Computed values

formula	symmetry	theory	real part of the relative permittivity at 633 nm	imaginary part of the dielectric function at 633 nm
CaLaCu₂Ga₂	P3̄m1	r2SCAN meta-GGA	-11	10